AlPt (space group P2₁3, cubic), isolated 0.73 nm thick (100) slab, 6 atomic layers, both faces Al/Pt-terminated and cut 0.92 Å above the next Al/Pt layer, with 4.2 F atoms/nm² adsorbed in an ordered layer on the top face, 300 K, current along the less conductive in-plane <100> axis | DFT (r2SCAN) (remark: not checked against measurements) | G_ball/W (ΔEF = -0.2 eV) 3.18 G₀/nm | G_ball/W (ΔEF = -0.1 eV) 3.19 G₀/nm | G_ball/W (ΔEF = +0.1 eV) 3.73 G₀/nm | G_ball/W (ΔEF = +0.2 eV) 4.51 G₀/nm
cubic BN (F-43m) with S at 1.56% of the N positions and a dopant density of 1.3 × 10²¹ /cm³, periodic array of neutral dopants, at the undoped r2SCAN lattice, no spin-orbit coupling | TASK on r²SCAN geometries (remark: not checked against measurements) | free-electron count per dopant 1
fluorinated monoclinic HfO2(001), with 7.6 bridging F per nm², Al atom (bonded to 3 Cl, and to O of the surface) of intact adsorbed AlCl3, coverage 0.95 per nm² | HSE06 ΔSCF on r²SCAN+rVV10 geometries (remark: not checked against measurements; one of several forms of this termination; the surface is metastable, as it has a lower form) | Al 2p3/2 binding energy shift relative to Al bonded to 3 Cl in gas-phase AlCl₃ -1.88 eV
amorphous In-Ga-O with In:Ga = 1:2, O atom (bonded to 2 In and 1 Ga at 1.87 to 2.11 Å), defect-free, quenched sample 8 | DFT (r2SCAN) (remark: such values missed their lab check; a learned potential made the glass) | ¹⁷O quadrupolar coupling constant C_Q 5.43 MHz | ηQ 0.03